Ta2PtNiCu2Al2 (space group P-4m2) by PBEsol -> V/N 14.1 A^3/atom
CoPt3Ni4 (space group C2) by r²SCAN -> V/N 12.6 A^3/atom
Cu2In2SeS3 (space group C2) by PET-OMat-S (machine-learned potential) -> V/N 22.6 A^3/atom
CsLi3Ta2Nb2S12 (space group C2/m) by HSE06 -> V/N 19.7 A^3/atom
Sc2TlInSe4 (space group P2/m) by r2SCANh+SOC -> V/N 25.8 A^3/atom
Ni3Pt (space group P63/mmc) by EAM (force field) -> V/N 11.4 A^3/atom
In2CuGa (space group P4/mmm) by PBEsol -> V/N 19.2 A^3/atom
LaAgGa2In (space group F222) by optPBE-vdW -> V/N 22.6 A^3/atom
ZrPtPd2 (space group P4/mmm) by HISS -> V/N 15.9 A^3/atom
RuPd2O6 (space group P-31m) by optB88-vdW -> V/N 11.6 A^3/atom
Cd2ZnSeTe2 (space group Cmc2_1) by PBEsol -> V/N 29.8 A^3/atom
PtI2Br (space group C2/c) by r²SCAN -> V/N 33.3 A^3/atom